Relaxed structures from a DFT study of Zr(C2H4)CpCl2 adsorbed on Al-terminated D023-ZrAl3(110)

They can include metastable forms and reference structures, such as a clean host or a free molecule. Learned potentials proposed many of the starting structures, and made any amorphous part.

A slab (Al110C7Cl2H9Zr31), relaxed in rev-vdW-DF2 with the first 80 atoms held:
159
Lattice="16.5987 0 0 -7.5872 14.7631 0 0 0 27.5" pbc="T T F"
Al 8.299 0 6
Al 15.389 0.738 6
Al 5.881 1.476 6
Al 12.971 2.215 6
Al 3.462 2.953 6
Al 10.552 3.691 6
Al 1.044 4.429 6
Al 8.134 5.167 6
Al -1.375 5.905 6
Al 5.715 6.643 6
Al -3.794 7.382 6
Al 3.296 8.12 6
Al 10.386 8.858 6
Al 0.878 9.596 6
Al 7.968 10.334 6
Al -1.541 11.072 6
Al 5.549 11.81 6
Al -3.959 12.549 6
Al 3.131 13.287 6
Al -6.378 14.025 6
Al 3.546 0.37 7.417
Zr 10.692 1.2 7.417
Zr 1.07 1.753 7.417
Al 8.216 2.583 7.417
Al -1.292 3.323 7.417
Zr 5.854 4.153 7.417
Zr 12.831 4.705 7.417
Al 3.379 5.535 7.417
Al 10.47 6.275 7.417
Zr 1.017 7.105 7.417
Zr 7.994 7.658 7.417
Al -1.458 8.488 7.417
Al 5.633 9.228 7.417
Zr -3.82 10.058 7.417
Zr 3.157 10.611 7.417
Al 10.303 11.441 7.417
Al 0.796 12.181 7.417
Zr 7.942 13.011 7.417
Zr -1.68 13.563 7.417
Al 5.466 14.393 7.417
Al 8.299 0 8.834
Al 15.389 0.738 8.834
Al 5.881 1.476 8.834
Al 12.971 2.215 8.834
Al 3.462 2.953 8.834
Al 10.552 3.691 8.834
Al 1.044 4.429 8.834
Al 8.134 5.167 8.834
Al -1.375 5.905 8.834
Al 5.715 6.643 8.834
Al -3.794 7.382 8.834
Al 3.296 8.12 8.834
Al 10.386 8.858 8.834
Al 0.878 9.596 8.834
Al 7.968 10.334 8.834
Al -1.541 11.072 8.834
Al 5.549 11.81 8.834
Al -3.959 12.549 8.834
Al 3.131 13.287 8.834
Al -6.378 14.025 8.834
Zr 3.488 0.276 10.25
Al 10.634 1.106 10.25
Al 1.127 1.846 10.25
Zr 8.273 2.676 10.25
Zr -1.349 3.229 10.25
Al 5.797 4.059 10.25
Al 12.889 4.799 10.25
Zr 3.436 5.629 10.25
Zr 10.413 6.182 10.25
Al 0.96 7.012 10.25
Al 8.051 7.752 10.25
Zr -1.401 8.582 10.25
Zr 5.576 9.134 10.25
Al -3.877 9.964 10.25
Al 3.214 10.704 10.25
Zr 10.36 11.534 10.25
Zr 0.738 12.087 10.25
Al 7.885 12.917 10.25
Al -1.623 13.657 10.25
Zr 5.523 14.487 10.25
Al 8.303 0.005 11.608
Al 5.886 1.48 11.563
Al 3.458 2.952 11.576
Al 1.042 4.436 11.579
Al -1.374 5.909 11.581
Al -3.795 7.386 11.581
Al 10.39 8.855 11.586
Al 7.973 10.331 11.578
Al 5.551 11.809 11.564
Al 3.125 13.29 11.606
Al 15.394 0.737 11.69
Al 12.976 2.2 11.7
Al 10.529 3.687 11.72
Al 8.146 5.152 11.728
Al 5.697 6.662 11.712
Al 3.304 8.116 11.714
Al 0.859 9.615 11.721
Al -1.521 11.074 11.729
Al -3.968 12.561 11.722
Al -6.351 14.011 11.716
Zr 1.087 1.766 13.038
Zr 5.813 4.163 13.014
Zr 0.999 7.11 13.048
Zr 3.17 10.633 13.036
Zr 7.954 12.982 13.039
Zr 10.695 1.157 13.096
Zr 12.832 4.708 13.053
Zr 7.995 7.658 13.053
Zr -3.824 10.046 13.053
Zr -1.662 13.61 13.061
Al 8.248 2.682 13.271
Al 3.498 0.301 13.416
Al -1.324 3.249 13.387
Al 3.405 5.634 13.393
Al 10.383 6.138 13.419
Al -1.409 8.585 13.427
Al 5.581 9.142 13.386
Al 10.361 11.51 13.418
Al 0.788 12.188 13.395
Al 5.531 14.423 13.371
Al 5.846 1.533 14.2
Al 3.454 2.981 14.222
Al 1.039 4.442 14.23
Al -1.385 5.906 14.229
Al 12.789 7.373 14.229
Al 10.384 8.839 14.233
Al 7.976 10.31 14.224
Al 5.578 11.77 14.201
Al 8.27 0.114 14.387
Al 3.174 13.261 14.354
Al 15.422 0.72 14.46
Al 13.003 2.208 14.489
Al 5.665 6.67 14.534
Al 3.291 8.137 14.538
Al -3.949 12.562 14.55
Al -6.357 14.016 14.546
Al 0.877 9.654 14.55
Al -1.505 11.102 14.559
Al 10.668 3.605 14.685
Al 8.014 5.212 14.67
Zr 10.765 1.148 16.38
C 8.471 4.325 16.421
H 7.711 3.53 16.495
H 14.009 2.16 16.65
C 9.875 3.728 16.607
Cl 2.958 13.225 16.635
Cl 8.279 0.773 16.799
H 10.559 4.495 17.01
H 5.829 14.313 17.092
C 13.151 1.777 17.204
H 8.259 5.047 17.232
H 9.816 2.982 17.435
C 12.903 0.409 17.521
C 12.267 2.572 17.975
H 12.225 3.657 17.956
C 11.896 0.378 18.521
C 11.49 1.709 18.786
H 3.895 14.249 18.982
H 10.719 2.013 19.492

A slab (Al110C7Cl2H9Zr31), relaxed in rev-vdW-DF2 with the first 80 atoms held:
159
Lattice="16.5987 0 0 -7.5872 14.7631 0 0 0 27.5" pbc="T T F"
Al 8.299 0 6
Al 15.389 0.738 6
Al 5.881 1.476 6
Al 12.971 2.215 6
Al 3.462 2.953 6
Al 10.552 3.691 6
Al 1.044 4.429 6
Al 8.134 5.167 6
Al -1.375 5.905 6
Al 5.715 6.643 6
Al -3.794 7.382 6
Al 3.296 8.12 6
Al 10.386 8.858 6
Al 0.878 9.596 6
Al 7.968 10.334 6
Al -1.541 11.072 6
Al 5.549 11.81 6
Al -3.959 12.549 6
Al 3.131 13.287 6
Al -6.378 14.025 6
Al 3.546 0.37 7.417
Zr 10.692 1.2 7.417
Zr 1.07 1.753 7.417
Al 8.216 2.583 7.417
Al -1.292 3.323 7.417
Zr 5.854 4.153 7.417
Zr 12.831 4.705 7.417
Al 3.379 5.535 7.417
Al 10.47 6.275 7.417
Zr 1.017 7.105 7.417
Zr 7.994 7.658 7.417
Al -1.458 8.488 7.417
Al 5.633 9.228 7.417
Zr -3.82 10.058 7.417
Zr 3.157 10.611 7.417
Al 10.303 11.441 7.417
Al 0.796 12.181 7.417
Zr 7.942 13.011 7.417
Zr -1.68 13.563 7.417
Al 5.466 14.393 7.417
Al 8.299 0 8.834
Al 15.389 0.738 8.834
Al 5.881 1.476 8.834
Al 12.971 2.215 8.834
Al 3.462 2.953 8.834
Al 10.552 3.691 8.834
Al 1.044 4.429 8.834
Al 8.134 5.167 8.834
Al -1.375 5.905 8.834
Al 5.715 6.643 8.834
Al -3.794 7.382 8.834
Al 3.296 8.12 8.834
Al 10.386 8.858 8.834
Al 0.878 9.596 8.834
Al 7.968 10.334 8.834
Al -1.541 11.072 8.834
Al 5.549 11.81 8.834
Al -3.959 12.549 8.834
Al 3.131 13.287 8.834
Al -6.378 14.025 8.834
Zr 3.488 0.276 10.25
Al 10.634 1.106 10.25
Al 1.127 1.846 10.25
Zr 8.273 2.676 10.25
Zr -1.349 3.229 10.25
Al 5.797 4.059 10.25
Al 12.889 4.799 10.25
Zr 3.436 5.629 10.25
Zr 10.413 6.182 10.25
Al 0.96 7.012 10.25
Al 8.051 7.752 10.25
Zr -1.401 8.582 10.25
Zr 5.576 9.134 10.25
Al -3.877 9.964 10.25
Al 3.214 10.704 10.25
Zr 10.36 11.534 10.25
Zr 0.738 12.087 10.25
Al 7.885 12.917 10.25
Al -1.623 13.657 10.25
Zr 5.523 14.487 10.25
Al 5.876 1.468 11.631
Al 1.035 4.433 11.564
Al -1.385 5.909 11.579
Al -3.794 7.387 11.584
Al 10.391 8.857 11.582
Al 7.97 10.332 11.579
Al 5.555 11.81 11.577
Al 3.136 13.287 11.559
Al 0.706 14.761 11.577
Al 15.355 0.75 11.711
Al 12.98 2.212 11.716
Al 3.467 2.937 11.655
Al 10.531 3.7 11.725
Al 8.143 5.152 11.723
Al 5.702 6.641 11.721
Al 3.322 8.1 11.716
Al 0.885 9.592 11.685
Al -1.526 11.069 11.705
Al -3.974 12.573 11.71
Al -6.383 14.031 11.679
Zr 10.685 1.179 13.04
Zr 1.03 1.786 13.006
Zr 5.851 4.122 13.042
Zr 1.01 7.089 13.039
Zr 3.188 10.613 13.037
Zr 7.936 13.006 13.047
Zr 12.824 4.726 13.051
Zr 8.007 7.667 13.053
Zr -3.818 10.082 13.065
Zr -1.657 13.567 13.081
Al 3.5 0.354 13.26
Al 8.242 2.626 13.413
Al -1.367 3.259 13.402
Al 3.418 5.569 13.425
Al 10.414 6.196 13.426
Al -1.404 8.592 13.417
Al 5.595 9.137 13.419
Al 0.757 12.055 13.388
Al 5.519 14.472 13.401
Al 10.38 11.572 13.476
Al 1.004 4.433 14.209
Al -1.388 5.919 14.228
Al -3.794 7.408 14.232
Al 10.401 8.88 14.229
Al 7.978 10.339 14.226
Al 5.565 11.804 14.228
Al 3.161 13.27 14.184
Al 0.737 14.728 14.218
Al 5.861 1.48 14.427
Al 3.38 2.965 14.44
Al 15.369 0.767 14.546
Al 5.708 6.614 14.549
Al 3.316 8.093 14.542
Al 0.924 9.562 14.476
Al -6.386 14.111 14.459
Al 12.962 2.211 14.552
Al 10.529 3.683 14.557
Al 8.128 5.134 14.559
Al -1.565 11.091 14.613
Al -3.913 12.652 14.638
H 9.43 0.336 16.338
C 3.753 2.153 16.267
H 3.011 1.345 16.357
C 5.176 1.617 16.45
Zr -1.364 14.002 16.35
H 5.837 2.438 16.772
Cl -1.378 11.262 16.868
Cl -3.826 13.391 16.93
H 3.527 2.904 17.048
C 1.035 14.759 16.987
H 1.347 12.539 17.091
H 5.166 0.929 17.338
C 0.836 13.429 17.455
H 7.687 1.925 17.587
C 7.755 0.849 17.714
C -0.123 13.479 18.502
C 7.046 0.06 18.654
H -0.489 12.631 19.073
H 6.31 0.42 19.371

A slab (Al110C7Cl2H9Zr31), relaxed in rev-vdW-DF2 with the first 80 atoms held:
159
Lattice="16.5987 0 0 -7.5872 14.7631 0 0 0 27.5" pbc="T T F"
Al 8.299 0 6
Al 15.389 0.738 6
Al 5.881 1.476 6
Al 12.971 2.215 6
Al 3.462 2.953 6
Al 10.552 3.691 6
Al 1.044 4.429 6
Al 8.134 5.167 6
Al -1.375 5.905 6
Al 5.715 6.643 6
Al -3.794 7.382 6
Al 3.296 8.12 6
Al 10.386 8.858 6
Al 0.878 9.596 6
Al 7.968 10.334 6
Al -1.541 11.072 6
Al 5.549 11.81 6
Al -3.959 12.549 6
Al 3.131 13.287 6
Al -6.378 14.025 6
Al 3.546 0.37 7.417
Zr 10.692 1.2 7.417
Zr 1.07 1.753 7.417
Al 8.216 2.583 7.417
Al -1.292 3.323 7.417
Zr 5.854 4.153 7.417
Zr 12.831 4.705 7.417
Al 3.379 5.535 7.417
Al 10.47 6.275 7.417
Zr 1.017 7.105 7.417
Zr 7.994 7.658 7.417
Al -1.458 8.488 7.417
Al 5.633 9.228 7.417
Zr -3.82 10.058 7.417
Zr 3.157 10.611 7.417
Al 10.303 11.441 7.417
Al 0.796 12.181 7.417
Zr 7.942 13.011 7.417
Zr -1.68 13.563 7.417
Al 5.466 14.393 7.417
Al 8.299 0 8.834
Al 15.389 0.738 8.834
Al 5.881 1.476 8.834
Al 12.971 2.215 8.834
Al 3.462 2.953 8.834
Al 10.552 3.691 8.834
Al 1.044 4.429 8.834
Al 8.134 5.167 8.834
Al -1.375 5.905 8.834
Al 5.715 6.643 8.834
Al -3.794 7.382 8.834
Al 3.296 8.12 8.834
Al 10.386 8.858 8.834
Al 0.878 9.596 8.834
Al 7.968 10.334 8.834
Al -1.541 11.072 8.834
Al 5.549 11.81 8.834
Al -3.959 12.549 8.834
Al 3.131 13.287 8.834
Al -6.378 14.025 8.834
Zr 3.488 0.276 10.25
Al 10.634 1.106 10.25
Al 1.127 1.846 10.25
Zr 8.273 2.676 10.25
Zr -1.349 3.229 10.25
Al 5.797 4.059 10.25
Al 12.889 4.799 10.25
Zr 3.436 5.629 10.25
Zr 10.413 6.182 10.25
Al 0.96 7.012 10.25
Al 8.051 7.752 10.25
Zr -1.401 8.582 10.25
Zr 5.576 9.134 10.25
Al -3.877 9.964 10.25
Al 3.214 10.704 10.25
Zr 10.36 11.534 10.25
Zr 0.738 12.087 10.25
Al 7.885 12.917 10.25
Al -1.623 13.657 10.25
Zr 5.523 14.487 10.25
Al 3.457 2.947 11.548
Al 12.8 7.384 11.547
Al 5.873 1.468 11.58
Al 1.038 4.407 11.62
Al -1.384 5.905 11.594
Al 10.381 8.856 11.581
Al 7.963 10.338 11.583
Al 5.543 11.818 11.589
Al 3.127 13.285 11.584
Al 0.712 14.756 11.579
Al 15.387 0.768 11.73
Al 12.986 2.216 11.713
Al 10.539 3.708 11.705
Al 8.147 5.161 11.716
Al 5.699 6.657 11.717
Al 3.306 8.106 11.72
Al 0.862 9.596 11.721
Al -1.518 11.052 11.714
Al -3.955 12.55 11.7
Al -6.355 14.027 11.737
Zr 10.677 1.207 13.043
Zr 5.853 4.14 13.038
Zr -3.827 10.043 13.035
Zr -1.644 13.554 13.037
Zr 1.109 1.73 13.122
Zr 12.826 4.724 13.055
Zr 1.002 7.067 13.05
Zr 7.994 7.679 13.051
Zr 3.162 10.622 13.053
Zr 7.926 13.042 13.066
Al 3.556 0.262 13.294
Al -1.289 3.313 13.279
Al 5.464 14.446 13.335
Al 8.249 2.655 13.377
Al 3.425 5.607 13.428
Al 10.402 6.192 13.41
Al -1.419 8.55 13.401
Al 5.579 9.157 13.401
Al 10.336 11.482 13.366
Al 0.754 12.09 13.415
Al 8.31 -0.001 14.228
Al 5.907 1.464 14.234
Al 3.533 2.943 14.165
Al 12.764 7.399 14.175
Al 10.377 8.861 14.234
Al 7.954 10.356 14.235
Al 5.544 11.814 14.247
Al 3.117 13.29 14.243
Al -1.391 5.954 14.335
Al 1.085 4.456 14.408
Al 12.917 2.241 14.532
Al 10.493 3.688 14.528
Al 8.126 5.166 14.548
Al 5.709 6.653 14.548
Al -1.53 11.057 14.547
Al -3.955 12.541 14.506
Al 3.29 8.108 14.551
Al 0.864 9.572 14.551
Al -6.335 13.931 14.557
Al 15.237 0.699 14.68
H 1.413 1.831 15.361
C 1.113 0.819 15.752
C -0.246 0.962 16.443
Zr 14.904 3.134 16.357
H 1.944 0.641 16.466
Cl -1.799 5.835 16.603
Cl 0.853 4.051 16.718
H 11.897 1.869 16.883
H 16.056 0.044 16.978
H -0.142 1.709 17.262
C 12.763 2.264 17.414
H 12.31 4.45 17.578
H 13.957 0.421 17.816
C 12.942 3.606 17.845
C 13.821 1.49 17.96
C 14.094 3.652 18.678
C 14.635 2.347 18.75
H -2.094 4.539 19.153
H 15.52 2.056 19.311

A slab (Al110C7Cl2H9Zr31), relaxed in rev-vdW-DF2 with the first 80 atoms held:
159
Lattice="16.5987 0 0 -7.5872 14.7631 0 0 0 27.5" pbc="T T F"
Al 8.299 0 6
Al 15.389 0.738 6
Al 5.881 1.476 6
Al 12.971 2.215 6
Al 3.462 2.953 6
Al 10.552 3.691 6
Al 1.044 4.429 6
Al 8.134 5.167 6
Al -1.375 5.905 6
Al 5.715 6.643 6
Al -3.794 7.382 6
Al 3.296 8.12 6
Al 10.386 8.858 6
Al 0.878 9.596 6
Al 7.968 10.334 6
Al -1.541 11.072 6
Al 5.549 11.81 6
Al -3.959 12.549 6
Al 3.131 13.287 6
Al -6.378 14.025 6
Al 3.546 0.37 7.417
Zr 10.692 1.2 7.417
Zr 1.07 1.753 7.417
Al 8.216 2.583 7.417
Al -1.292 3.323 7.417
Zr 5.854 4.153 7.417
Zr 12.831 4.705 7.417
Al 3.379 5.535 7.417
Al 10.47 6.275 7.417
Zr 1.017 7.105 7.417
Zr 7.994 7.658 7.417
Al -1.458 8.488 7.417
Al 5.633 9.228 7.417
Zr -3.82 10.058 7.417
Zr 3.157 10.611 7.417
Al 10.303 11.441 7.417
Al 0.796 12.181 7.417
Zr 7.942 13.011 7.417
Zr -1.68 13.563 7.417
Al 5.466 14.393 7.417
Al 8.299 0 8.834
Al 15.389 0.738 8.834
Al 5.881 1.476 8.834
Al 12.971 2.215 8.834
Al 3.462 2.953 8.834
Al 10.552 3.691 8.834
Al 1.044 4.429 8.834
Al 8.134 5.167 8.834
Al -1.375 5.905 8.834
Al 5.715 6.643 8.834
Al -3.794 7.382 8.834
Al 3.296 8.12 8.834
Al 10.386 8.858 8.834
Al 0.878 9.596 8.834
Al 7.968 10.334 8.834
Al -1.541 11.072 8.834
Al 5.549 11.81 8.834
Al -3.959 12.549 8.834
Al 3.131 13.287 8.834
Al -6.378 14.025 8.834
Zr 3.488 0.276 10.25
Al 10.634 1.106 10.25
Al 1.127 1.846 10.25
Zr 8.273 2.676 10.25
Zr -1.349 3.229 10.25
Al 5.797 4.059 10.25
Al 12.889 4.799 10.25
Zr 3.436 5.629 10.25
Zr 10.413 6.182 10.25
Al 0.96 7.012 10.25
Al 8.051 7.752 10.25
Zr -1.401 8.582 10.25
Zr 5.576 9.134 10.25
Al -3.877 9.964 10.25
Al 3.214 10.704 10.25
Zr 10.36 11.534 10.25
Zr 0.738 12.087 10.25
Al 7.885 12.917 10.25
Al -1.623 13.657 10.25
Zr 5.523 14.487 10.25
Al 8.293 0.003 11.613
Al 5.88 1.47 11.584
Al 3.458 2.951 11.559
Al 1.043 4.434 11.58
Al -1.378 5.905 11.58
Al 12.8 7.381 11.581
Al 10.383 8.859 11.585
Al 7.973 10.335 11.586
Al 5.551 11.808 11.576
Al 3.123 13.29 11.557
Al 15.368 0.75 11.72
Al 12.978 2.207 11.718
Al 10.531 3.696 11.725
Al 8.15 5.155 11.728
Al 5.703 6.652 11.722
Al 3.317 8.104 11.717
Al 0.876 9.599 11.701
Al -1.518 11.066 11.71
Al -3.968 12.559 11.697
Al -6.369 14.014 11.725
Zr 5.837 4.127 13.049
Zr 1.011 7.097 13.049
Zr -3.809 10.058 13.045
Zr 3.183 10.612 13.034
Zr 7.923 13.008 13.036
Zr 10.672 1.173 13.051
Zr 1.054 1.767 13.051
Zr 12.828 4.722 13.051
Zr 8.009 7.672 13.056
Zr -1.69 13.581 13.075
Al 10.363 11.553 13.327
Al 3.425 0.261 13.371
Al 8.241 2.605 13.423
Al -1.357 3.248 13.403
Al 3.422 5.619 13.405
Al 10.421 6.198 13.421
Al 5.598 9.149 13.412
Al 0.756 12.096 13.352
Al 5.513 14.483 13.397
Al -1.395 8.594 13.452
Al 5.846 1.474 14.23
Al 3.428 2.967 14.185
Al 1.027 4.428 14.225
Al -1.38 5.908 14.228
Al -3.787 7.402 14.227
Al 10.402 8.877 14.236
Al 7.98 10.349 14.239
Al 5.568 11.809 14.22
Al 3.17 13.261 14.186
Al 0.735 14.688 14.359
Al 15.348 0.757 14.545
Al 12.956 2.213 14.545
Al 3.321 8.112 14.55
Al 0.917 9.603 14.504
Al 10.524 3.682 14.557
Al 8.137 5.141 14.558
Al 5.711 6.639 14.551
Al -3.86 12.477 14.586
Al -1.503 11.112 14.682
Al -6.5 14.035 14.719
Zr -2.039 13.998 16.333
H 5.74 2.557 16.514
H -4.62 11.646 16.549
C -4.429 12.74 16.544
C -5.753 13.522 16.539
Cl 0.617 13.993 16.587
H 3.284 1.426 16.749
Cl -1.51 11.516 17.034
C 5.492 1.676 17.105
H -6.545 12.96 17.067
H -5.651 14.485 17.064
C 4.183 1.125 17.285
H -3.863 12.831 17.491
C 6.355 1.046 18.035
H 7.414 1.252 18.15
C 4.258 0.183 18.339
H -4.166 14.386 18.747
C 5.605 0.104 18.777
H -1.599 14.211 19.556
